Calculations on the band of the antisymmetric C-H stretch of CH3 bonded to Si (4 modes per cell) at the reacting site after the step O-H* + SiMe3(OEt) → O-SiMe2(OEt)* + CH4 on OH-terminated amorphous SiO2 (4.1 OH nm⁻²) (in-plane cell area of 1.5 nm²) with DFT (PBEsol) (remark: not checked against measurements; one small patch, and a learned potential made the glass; the product may have lower forms) yield an infrared intensity (per cell, field normal to the surface) of 3.7 km/mol. With DFT (PBEsol), we obtain for the band of the rock of CH3 bonded to C (mixed with the Hf-N stretch of N bonded to two C and Hf; rock of CH2 bonded to C and N; the lower in wavenumber of 2 such; one mode per cell) at the reacting site after the step Si-H* + Hf(NEt2)4 → Si-Hf(NEt2)3* + HNEt2 on Si(100)-(2×1), with one H on each dimer atom (1.2 nm² cell) (remark: not checked against measurements; the product may have lower forms; rough, from few k-points) an infrared intensity (per cell, summed over both in-plane directions) of 35 km/mol. Calculations on the band of the antisymmetric N-H stretch of weakly hydrogen-bonded NH2 bonded to Hf and Si (2 modes per cell) at the reacting site after the step N-HfCl3* + N2H4 → N-HfCl2(NHNH2)* + HCl (earlier: HfCl4 binds at N-H and loses Cl as HCl) on β-Si3N4(0001) with 6.0 NH2/nm² and 6.0 NH/nm² (in-plane cell area of 1.5 nm²) with DFT (PBEsol) (remark: not checked against measurements; the product may have lower forms) yield an infrared intensity (per cell, field normal to the surface) of 20 km/mol.